Computed values

When the β-In0.25Al0.75GaO3/β-In0.5Al0.5GaO3 heterojunction (substrate: β-In0.25Al0.75GaO3(001)) is calculated with a dielectric-dependent hybrid + SOC (remark: this method failed a lab check: barrier for holes), the hole barrier from the first layer into the second is -0.197 eV.
We ran r²SCAN+rVV10 on TeO$_{2}$(100) with a tetragonal MoO$_{2}$(101) overlayer (remark: this method failed a lab check: work of separation) and found that its work of separation is 1.25 J/m².
We ran r²SCAN on B in place of Si at the interface of TiSi(010) on Si(110) (0.8×10¹⁴ per cm²) (remark: an idealized interface; this method failed its lab check) and found that its shift of the electron barrier (doped less clean) is 0.02 eV.
When PrH$_{2}$(110) with an YGa$_{2}$(11-20) overlayer is calculated with r²SCAN+rVV10, the work of separation is 1.31 J/m², the shortest distance across is 2.45 Å and the contact potential is 2.57 eV.
When GaAs0.3125Sb0.6875/GaAs0.5Sb0.5 on InP(110) is calculated with HSE06 + SOC, the electron barrier from the first layer into the second is -0.173 eV, the hole barrier from the first layer into the second is 0.205 eV, the calculated first layer's gap is 0.693 eV and the calculated second layer's gap is 0.726 eV.
We ran r²SCAN with hybrid band edges on ML MoSe$_{2}$ with a Be$_{0.9}$Ba$_{0.1}$O$_{0.86}$N$_{0.1}$ overlayer (remark: a learned potential made the glass; this method failed its lab check) and found that its electron barrier is 3.432 eV and its hole barrier is 1.429 eV.
When Ti3Hf on amorphous HfO2 is calculated with r²SCAN with HSE06 band edges (remark: a learned potential made the glass; doubtful), the hole barrier is 4.382 eV.
We ran r²SCAN with HSE06 band edges on Zr$_{5}$Ge$_{3}$ on Si(111) and found that its electron barrier is 0.55 eV and its hole barrier is 0.57 eV.
We ran r²SCAN+rVV10 on Al$_{5}$C$_{3}$N(0001) with a PtSi(011) overlayer and found that its shortest distance across is 1.92 Å and its interface dipole is 2.04 eV.
We ran r²SCAN with hybrid band edges on ML MoS$_{2}$ with a B$_{0.8}$Si$_{0.2}$O$_{1.6}$ overlayer (remark: a learned potential made the glass; this method failed its lab check) and found that its electron barrier is 3.553 eV and its hole barrier is 4.742 eV.
We ran HSE06 + SOC on the GaSb/In$_{0.375}$Al$_{0.625}$As$_{0.5625}$Sb$_{0.4375}$ heterojunction (substrate: GaSb(001)) and found that its electron barrier from the first layer into the second is 0.025 eV, its hole barrier from the first layer into the second is 0.517 eV, its calculated first layer's gap is 0.589 eV and its calculated second layer's gap is 1.132 eV.
We ran r²SCAN+rVV10 on Rh(001) on ZrSiO4(101) (zircon structure) and found that its spacing is 2.03 Å.